Within transition-state theory on rev-vdW-DF2//r2SCAN+rVV10 (no better than guessing on published processes), the initial uptake of tetrakis(tert-butoxo)hafnium after the inhibitor (dimethylamino)trimethylsilane (100 Pa; a full layer wherever it stays) on bare Cu(111) vs. a-HfO2 (6.7 OH/nm²) (at 10 Pa precursor) (remark: this method missed its lab check on sticking probabilities; first steps on ideal surfaces, not a film's selectivity; one patch of a glass that a learned potential made; the limits are for a further step that takes 1 s or no time; this approach missed its lab check on selectivity; uptake on HfO2 is rough) is found to have a lower limit of the common logarithm of the Cu(111)-to-HfO2 uptake-rate ratio at 250 °C of 10.7 and an upper estimate of log10 of the uptake rate on Cu(111) relative to HfO2 at 250 °C of 13.7.